* Ba4As3 (space group I-43d): r2SCAN+rVV10 compression modulus 35 GPa
* La11YIn20O48 (space group F222): HSE06 enthalpy of formation -2.3 eV/atom
* In2GeTe (space group I-42d): HSE06 computed minimum direct band gap 0.40 eV
* AsIO5 (space group Cc), N(O): the study of a defect in DD-RSH-CAM (with r2SCAN's lattice and size correction) depth of the defect donor level below the conduction band edge (DD-RSH-CAM functional) 3.35 eV, defect acceptor ionization energy E_A − E_V from DD-RSH-CAM 3.19 eV, DD-RSH-CAM energy separation between the deepest defect level and the nearer of the VBM and CBM 2.25 eV
* Mn5Co4Al9 (space group C2/m), spin-restricted: r2SCAN volume per atom 12 Å^3/atom
* Gd15Cu16SbO48 (space group Cm): HSE06 crystallographic density D_x 8.03 g cm⁻³, energy relative to competing phases 122 meV atom⁻¹
* La2Mo2O9 (lanthanum dimolybdate) (space group P1): r2SCAN (remark: without LO-TO splitting) maximum zone-center phonon frequency (no LO-TO splitting) 953 1/cm
* Al2GeTe (space group Pna21): HSE06 volume per atom 27 Å^3/atom
* Hf2GaC (space group P63/mmc), He(i): r2SCAN binding energy E_b of one inserted He atom -1.78 eV, volume change on inserting one He atom 5.1 Å^3, net spin moment change of the simulation cell after inserting one helium atom 0.00 Bohr magnetons
* Ba3Si4P6 (space group P21/m), (001) surface: r2SCAN surface energy σ 0.7 J m-2
* ordered In0.5Al0.5P (space group P-4m2), Pt(In): the study of a defect (r2SCAN, against HSE06's band edges) defect formation energy (DFE) with E_F at the center of the band gap, under defect-favoring growth conditions 2.77 eV
* ZrAuIn (space group F-43m): r2SCAN electronic contribution to the dielectric constant from r2SCAN 20.49